First-principles data

trigonal TlCdRhCl₆ [P312, No. 149], (10-10) in-plane biaxial strain of -1%
functional: HSE06
lowest Γ-point phonon frequency excluding acoustic modes (imaginary reported as negative): 31.12 cm⁻¹

rhombohedral GaBAs₂ [R3m, No. 160], at p = 2.5 GPa
functional: MACE-MPA-0 (machine-learned potential)
lowest Γ-point phonon frequency excluding acoustic modes (imaginary reported as negative): 84.66 cm⁻¹

orthorhombic Rh₂Sn₃Pb [Fmm2, No. 42]
functional: PBEsol
lowest Γ-point phonon frequency excluding acoustic modes (imaginary reported as negative): 83.91 cm⁻¹

Mg3ZnCd [Imm2], at 1.5 GPa
functional: PBEsol
lowest Γ-point phonon frequency excluding acoustic modes (imaginary reported as negative): 50.84 cm⁻¹

tetragonal Mg₂ScSn [P4/mmm, No. 123], at p = 4 GPa
functional: PBEsol
lowest Γ-point phonon frequency excluding acoustic modes (imaginary reported as negative): 156.2 cm⁻¹

Zr2S2SeTe [P3m1], +1.5% biaxial strain in the (0001) plane, other dimensions held
functional: r2SCAN+D3(BJ)
lowest Γ-point phonon frequency excluding acoustic modes (imaginary reported as negative): 24.27 cm⁻¹

HfNH [F-43m]
functional: HSE06
remark: doubtful
lowest Γ-point phonon frequency excluding acoustic modes (imaginary reported as negative): 388.2 cm⁻¹

SnPb3Se3Te [R3m]
functional: MACE-MPA-0 (machine-learned potential)
lowest Γ-point phonon frequency excluding acoustic modes (imaginary reported as negative): 34.88 cm⁻¹

BaCaF4 [Cmc21]
functional: r2SCAN
lowest Γ-point phonon frequency excluding acoustic modes (imaginary reported as negative): 67.59 cm⁻¹
direction-averaged optical dielectric constant: 2.183
long-wavelength index of refraction (isotropic average): 1.477

tetragonal RbMgBi [P4/nmm, No. 129], (110) in-plane biaxial strain of -1.5%
functional: PET-OMat-S (machine-learned potential)
lowest Γ-point phonon frequency excluding acoustic modes (imaginary reported as negative): 48.60 cm⁻¹

Ta2Si [I4/mcm], +1.2% uniaxial strain along [100]
functional: PBEsol
lowest Γ-point phonon frequency excluding acoustic modes (imaginary reported as negative): 110.1 cm⁻¹

orthorhombic oxygen [Cmcm, No. 63], at p = 6 GPa
functional: HSE06+D3
lowest Γ-point phonon frequency excluding acoustic modes (imaginary reported as negative): 124.7 cm⁻¹

triclinic Sr₂Ga₂Si₂PN₅ [P1, No. 1]
functional: PBEsol
lowest Γ-point phonon frequency excluding acoustic modes (imaginary reported as negative): 95.01 cm⁻¹
direction-averaged optical dielectric constant: 6.329
long-wavelength index of refraction (isotropic average): 2.516

orthorhombic Ta₂SiC [Immm, No. 71]
functional: r2SCAN
lowest Γ-point phonon frequency excluding acoustic modes (imaginary reported as negative): 81.75 cm⁻¹

triclinic Au₂ZnGeTe₂Se₂ [P1, No. 1]
functional: r2SCAN
lowest Γ-point phonon frequency excluding acoustic modes (imaginary reported as negative): 34.08 cm⁻¹

monoclinic ordered Sc₀.₅In₀.₂₅Al₀.₂₅N [C2/m, No. 12]
functional: PET-OMat-S (machine-learned potential)
lowest Γ-point phonon frequency excluding acoustic modes (imaginary reported as negative): 143.0 cm⁻¹